Computed values

Task: estimate the binary-encounter-Bethe (BEB) theory on G0W0 levels//ωB97X-D3(BJ) result for gaseous AsCl2(SH) (name: dichloro(sulfanyl)arsine) (remark: not checked against measurements).
Answer: total ionization cross section at an incident electron energy of 100 eV 14.0 Å², total ionization cross section at an incident electron energy of 200 eV 10.5 Å², total ionization cross section at an incident electron energy of 500 eV 5.87 Å² and total ionization cross section at an incident electron energy of 1000 eV 3.49 Å²

Task: estimate the binary-encounter-Bethe (BEB) theory on G0W0 levels//ωB97X-D3(BJ) result for gaseous B(SiH3)3 (name: tris(silyl)borane) (remark: not checked against measurements).
Answer: total ionization cross section at an incident electron energy of 100 eV 14.9 Å², total ionization cross section at an incident electron energy of 200 eV 10.9 Å², total ionization cross section at an incident electron energy of 500 eV 6.01 Å² and total ionization cross section at an incident electron energy of 1000 eV 3.54 Å²

Task: estimate the binary-encounter-Bethe (BEB) theory on G0W0 levels//ωB97X-D3(BJ) result for gaseous TiMeF3 (name: trifluoro(methyl)titanium) (remark: not checked against measurements).
Answer: total ionization cross section at an incident electron energy of 100 eV 9.69 Å², total ionization cross section at an incident electron energy of 200 eV 8.59 Å², total ionization cross section at an incident electron energy of 500 eV 5.53 Å² and total ionization cross section at an incident electron energy of 1000 eV 3.49 Å²

Task: estimate the binary-encounter-Bethe (BEB) theory on G0W0 levels//ωB97X-D3(BJ) result for gaseous SbO2Br (name: bromodioxoantimony) (remark: not checked against measurements).
Answer: total ionization cross section at an incident electron energy of 100 eV 10.6 Å², total ionization cross section at an incident electron energy of 200 eV 8.47 Å², total ionization cross section at an incident electron energy of 500 eV 5.01 Å² and total ionization cross section at an incident electron energy of 1000 eV 3.04 Å²